DFT results

crystal; symmetry; system; theory; remark; result
the gas-phase protolysis SiHCl3 + HI → SiCl3I + H2; -; -; r²SCAN-D4//ωB97X-D3(BJ); -; enthalpy of reaction at 298 K -59.5 kJ/mol
gaseous W(O)Me2; -; name: dimethyloxotungsten; r²SCAN-D4//ωB97X-D3(BJ); "not checked against measurements; a ground state's spin is unsure"; "vertical ionization energy 8.22 eV; adiabatic IE 7.17 eV; VEA 0.94 eV; AEA 0.99 eV"
MoOCl₄(ads) → MoOCl₃(ads) + Cl(ads) on Si-terminated tetragonal MoSi₂(112); -; -; rev-vdW-DF2; "the surface itself rearranges; the barrier may be too low, as DFT didn't follow the whole path; it probably has a faster way to split"; "transition-state Mo–Cl bond length for the bond being broken 3.25 Å; magnitude of the imaginary vibrational wavenumber at the saddle point, slab kept rigid 73 cm-1; net QTAIM charge on the adsorbate in the transition state -1.60 e; ZPE(TS) − ZPE(reactant state) -0.01 eV"
Hf(CH3)2Cp adsorbed on Si-terminated HfSi(210) (axes b < c < a); -; -; RPBE//rev-vdW-DF2; the same calculation in rev-vdW-DF2 missed its lab check; E_form (ref. Hf(s), CH₄(g), H₂(g)) 6.35 eV
dissociation step *Ni(CO)₃ → *Ni(CO)₂ + *CO on the (110) facet of NiAl terminated by both Al and Ni; -; -; harmonic transition-state theory on optB88-vdW//rev-vdW-DF2; the same calculation in rev-vdW-DF2 missed its lab check on barriers; "lg(k_fwd/s⁻¹) at 200 °C 9.8; lg(k_fwd/s⁻¹) at 300 °C 10.3; lg(k_fwd/s⁻¹) at 400 °C 10.6; log10 kb (s⁻¹ per site, unit coverages) at 300 °C 9.2"
beta-silicon nitride; -; Si self-interstitial, Cs geometry, charge q = -2; PBEsol at r²SCAN's lattice; -; shortest Si–N bond length at the defect 2.268 Å
cubic aluminum; Fm-3m; freestanding 1.2 nm (100) film, 6 atomic layers thick, [001] transport direction, T = 300 K; PBEsol on rescaled r²SCAN geometries; not checked against measurements; "ballistic conductance per unit width at E − EF = -0.2 eV 21.2 G₀/nm; ballistic conductance per unit width at E − EF = -0.1 eV 22.2 G₀/nm; ballistic conductance per unit width at E − EF = +0.1 eV 23.5 G₀/nm; ballistic conductance per unit width at E − EF = +0.2 eV 23.9 G₀/nm"
CH₂CHCCH₂* → CH₂CCHCH* + H* on Ir(111); -; -; r²SCAN+rVV10//rev-vdW-DF2; not checked against measurements; reaction energy with each species adsorbed separately -0.08 eV
aqueous half-reaction [Pt(OH)3(H2O)3]⁺ + 2 H⁺ + 2 e⁻ ⇌ [Pt(OH)(H2O)3]⁺ + 2 H2O; -; -; PBE0-D3(BJ)/SMD//B3LYP-D4 with no outer waters; "the same calculation in ωB97M-V/SMD missed its lab check; the method's mean absolute error on like measurements is 0.38 V"; standard redox potential (vs. SHE) 1.02 V
gas-phase dissociative electron attachment e⁻ + SiCl2(SMe) → SiCl2⁻ + SMe; -; -; PBE0-D3(BJ)//ωB97X-D3(BJ); not checked against measurements; reaction threshold energy from thermochemistry at 0 K 0.78 eV
single Si vacancy in the near-interface region of HfO₂ on (001)-oriented Si; -; in Si, d = 1.7 Å from interface 1 (top Si(001) face/HfO₂), site CN = 4 (Si); HSE06; "one site in one model; shallow levels aren't counted; includes a wider rearrangement of the stack; the carrier is trapped on other atoms nearby"; "equilibrium trap charge state with EF at Ev of Si 2 e; equilibrium defect charge for the Fermi level at EC of Si -2 e"
isolated neutral P–Ni diatomic system; -; spin-polarized (unrestricted), lowest state found; scalar-relativistic r²SCAN; -; "net number of unpaired electrons at 0.6 Å 1; net number of unpaired electrons at 0.7 Å 1; net number of unpaired electrons at 0.8 Å 3; net number of unpaired electrons at 0.9 Å 3; net number of unpaired electrons at 1 Å 3; net number of unpaired electrons at 1.1 Å 3"
cubic MgIn₃; Pm-3m; -; LAK; not checked against measurements; "spin-summed Fermi surface area 32.4 Å⁻²; vF (Fermi-surface average) 15.5 ×10⁵ m/s; density of states at the Fermi level 0.325 states/(eV atom)"
gaseous InH2(NEtMe); -; name: (ethylmethylamido)dihydridoindium; binary-encounter-Bethe (BEB) theory on Hartree-Fock orbitals with an ωB97M-V threshold; not checked against measurements; "σ_ion (total, electron impact, 50 eV) 14.5 Å²; σ_ion (total, electron impact, 70 eV) 15.4 Å²; σ_ion (total, electron impact, 100 eV) 15.0 Å²; σ_ion (total, electron impact, 200 eV) 12.1 Å²; σ_ion (total, electron impact, 500 eV) 7.23 Å²; σ_ion (total, electron impact, 1000 eV) 4.43 Å²"
gas-phase reaction TiClBr⁻ → TiCl + Br⁻; -; -; ωB97M-V//ωB97X-D3(BJ); "not checked against measurements; a ground state's spin is unsure; the ion may have a lower form"; energy of dissociation at 0 K 2.38 eV
gas-phase reaction MoO2Br2 + Si(OOH)(OSiH3)3 → MoO2(OOSi(OSiH3)3)Br + HBr; -; "second reactant: a molecular model of a hydroperoxide; surface modeled: silica"; transition-state theory with Eckart tunneling on PW6B95-D3(BJ)//ωB97X-D3(BJ); "not checked against measurements; another of the model's groups binds in the highest saddle, which may lie too low"; "log10 rate constant (cm3 molecule-1 s-1, 100 °C, high-P limit) -20.9; log10 rate constant (cm3 molecule-1 s-1, 200 °C, high-P limit) -20.1; log10 rate constant (cm3 molecule-1 s-1, 300 °C, high-P limit) -19.5; log10 rate constant (cm3 molecule-1 s-1, 400 °C, high-P limit) -19.1"
ligand-exchange pathway from SiH(CH₃)₃ + BH₃ to SiH₂(CH₃)₂ + BH₂CH₃ in the gas phase; -; -; transition-state theory with Eckart tunneling on CCSD(T)//ωB97X-D3(BJ); not checked against measurements; "log10 rate constant (cm3 molecule-1 s-1, 100 °C, high-P limit) -22.0; log10 rate constant (cm3 molecule-1 s-1, 200 °C, high-P limit) -20.2; log10 rate constant (cm3 molecule-1 s-1, 300 °C, high-P limit) -19.1; log10 rate constant (cm3 molecule-1 s-1, 400 °C, high-P limit) -18.2"
gas-phase ion-pair formation e⁻ + InMe3(CO) → InMe3⁻ + CO⁺ + e⁻; -; -; CCSD(T)//ωB97X-D3(BJ); not checked against measurements; reaction threshold energy from thermochemistry at 0 K 13.90 eV
α-cristobalite SiO2(101) with 4.9 single silanols per nm²; -; "C atom (in C4H10Ga; bonded to 3 H and C; one of 2 alike) of the adsorbed product of the step O-H* + GaEt3 → O-GaEt2* + C2H6, coverage 0.61 per nm²"; HSE06 ΔSCF on r²SCAN+rVV10 geometries; "its lab check passed, but had no case like this; the product may have lower forms"; C 1s core-level binding energy (CLBE, from the surface's pre-adsorption vacuum level, aligned to one measured peak) 289.86 eV
monoclinic HfO2; P21/c; As on O's site, on the O site with 3 Hf neighbours at a mean 2.08 Å, net spin 1 μB at charge +2 and 0 μB at charge +1, in a metastable form at charge +1; DD-r²SCAN; "it has rearranged away from the named sites; one charge is never the lowest (negative U); such values missed their lab check"; "energy released on relaxing charge state +2 from the equilibrium geometry of charge state +1 to its own 0.94 eV; Huang–Rhys S of the final charge state +2 after a vertical transition at the geometry of charge state +1 23; effective mode energy in charge state +2, one-dimensional +2/+1 configuration coordinate 33 meV; energy released on relaxing charge state +1 from the equilibrium geometry of charge state +2 to its own 0.96 eV; Huang–Rhys S of the final charge state +1 after a vertical transition at the geometry of charge state +2 24; effective mode energy in charge state +1, one-dimensional +2/+1 configuration coordinate 34 meV"
Ni(111) with adsorbed CH₃C(CH)O; -; -; rev-vdW-DF2; -; "net charge of the adsorbed species by Bader analysis -0.61 e; adsorption-induced work function change at a coverage of one adsorbate per 0.85 nm² -0.76 eV; highest adsorbate normal-mode frequency (harmonic approximation) 3056 cm-1"
CH₂-bridged OSG (SiCOH) with CH₂ at 25% of the bridging sites (modeled as Si₃₂C₁₆O₄₈H₃₂); -; reaction Si-O + HBr → Si-Br + H-O of one molecule with one Si-O bond, attack on Si bonded to 4 O, cleaving one 1.62 Å bond to O that bridges 2 Si at 131°, site chosen for low product energy; PBE0-D3(BJ) on r²SCAN+rVV10 geometries; the glass is a bond-switching model; "computed supercell bandgap at the Γ point prior to insertion of the molecule 7.13 eV; computed band gap Eg of the simulation cell (Γ point, pre-reactive complex) 7.20 eV; computed product-state energy gap of the cell at the Gamma point 7.13 eV"
PO* dissociation to O* and P* on the Mo(321) surface; -; -; rev-vdW-DF2; -; "transition-state O–P bond length for the bond being broken 1.88 Å; magnitude of the imaginary vibrational wavenumber at the saddle point, slab kept rigid 197 cm-1; net QTAIM charge on the adsorbate in the transition state -1.29 e; ZPE(TS) − ZPE(reactant state) -0.02 eV"
fcc Cu(111)/Cl (3 atoms/nm²)/fcc Cu(111) interface; -; lower layer first, close-packed directions parallel, aligned electrodes; LAK + Landauer transport; "the same calculation in r2SCAN missed its lab check on sharp joins of pure metals; an idealized interface"; "specific resistance 0.411 fΩ m²; electron reflection coefficient R (mean) 31.5 %; Landauer G/A 0.7661 ×10¹⁵ S/m²"
amorphous InGaZnO4; -; Ga atom (bonded to 4 O at 1.85 to 1.86 Å), defect-free, quenched sample 2; r2SCAN; "such values missed their lab check; a learned potential made the glass"; "C_Q(⁷¹Ga) 20.7 MHz; asymmetry parameter η of the electric field gradient tensor 0.53"
rutile TiO2 with 1 Ge for Ti in 8 formula units; -; (001) film at +2% biaxial strain, space group P-1, the ideal rutile cell's axes a ≤ b; r²SCAN+rVV10; "this method missed its lab check; functionals disagree on whether it's polar; r2SCAN+rVV10 missed a lab check of how strain shifts anatase's soft mode; undoped rutile TiO2 comes out much too soft"; "ω_soft (E ∥ a) 29 cm-1; b-axis soft-mode frequency 29 cm-1; frequency of the c-polarised soft phonon 98 cm-1; fraction of the a-axis ionic permittivity due to the soft mode 0.69; relative weight of the soft mode in the phonon part of the permittivity (E ∥ b) 0.71; fractional soft-mode contribution to ε_ion along c 0.58"
bare Ru(0001); -; "reaction [C2F3O2]* + Hf(NMe2)4 → NMe2* + [C2F3O2]Hf(NMe2)3* (Hf(NMe2)4 = tetrakis(dimethylamido)hafnium) at a full inhibitor layer of CF3COOH (bound by CF3COOH → C2O2F3* + ½ H2; 6.3 per nm²), 1.57 nm² cell, gas at 10 Pa"; transition-state theory on r²SCAN+rVV10; "not checked against measurements; from a constrained structure, not a true saddle; its electronic state is in doubt; the adsorbed precursor is ionized, so this holds only at about one per cell; the final products' energy is unknown; with estimated vibrations"; "log10 of the net rate per site in s⁻¹ at 150 °C, ignoring competing reactions -62.8; log10 of the net rate per site in s⁻¹ at 250 °C, ignoring competing reactions -52.1; log10 of the net rate per site in s⁻¹ at 350 °C, ignoring competing reactions -44.8"
In-Ga-Zn oxide (amorphous, 4:2:3 metal atomic ratio); -; "O atom (bonded to 3 In; 3.03 Å from the defect) at interstitial H (charge -1; as H on metal; nearest metals Zn at 1.6 Å, In at 2.1 Å, In at 2.9 Å, In at 3.0 Å and In at 3.1 Å)"; LAK on r²SCAN geometries; "such values missed their lab check; a learned potential made the glass; usually not the lowest form at this charge"; ¹⁷O quadrupolar coupling constant C_Q 3.20 MHz
aqueous oxidation of the Si-C bond of SiF3-CH3 (a cluster model of a low-k organosilicate) by HO2⁻; -; extra explicit H2O: 3, etchant: 1 mol/L, reaction type: multistep oxidation; PBE0-D3(BJ)/SMD//B3LYP-D4; "this method missed its lab check; B3LYP-D4 and ωB97M-V disagree, so the saddle may be misplaced"; "activation free energy at 25 °C (largest rise from the reactants or any earlier minimum, on or off the pathway) 108.9 kJ/mol; log10 of the per-bond transition state theory rate in s⁻¹ at 25 °C in 1 M etchant -6.3"
SiO₂/Si(001) structure after nitridation; -; "O atom (bonded to 2 Si at 1.63 to 1.64 Å with an angle of 142°; 3.2 Å from the defect's centre; 1.7 Å into the amorphous SiO2 from the interface) at a Si dangling bond (backed by three Si, a model of the Pb1 centre) (charge 0; spin moment 1 μB; 0.6 Å into the Si from the interface) in a stack"; PBEsol ΔSCF on HSE06 geometries; "atoms' shifts narrowly missed their lab check; one small model of the interface; the mean of any spin-split line"; XPS binding-energy shift of O 1s from the same atom's defect-free value -0.05 eV
an O vacancy near the interface of amorphous Al2O3 on amorphous SiO2; -; 0.9 Å into the amorphous SiO2 from interface 1, total charge 0, reaction: Si-Si + H2 → Si-H + H-Si; HSE06 + transition-state theory with a kT/h prefactor; "one path at one site in one model; not checked against measurements"; "log10 of the ZPE-corrected forward rate constant in s⁻¹ at 125 °C -22.0; log10 of the ZPE-corrected forward rate constant in s⁻¹ at 400 °C -7.5; decadic logarithm of the ZPVE-corrected rate constant of the reverse reaction in s⁻¹ at 125 °C -8.9; decadic logarithm of the ZPVE-corrected rate constant of the reverse reaction in s⁻¹ at 400 °C 0.2"
Sn-doped InGaZnO₄ (R3m, 11.1% of Ga sites substituted, 1.4×10²¹ cm⁻³); -; Ga and Zn ordered into separate layers, periodic impurities in the neutral charge state, lattice vectors from r2SCAN before doping, SOC off; LAK on r²SCAN geometries; not checked against measurements; free electrons per dopant 1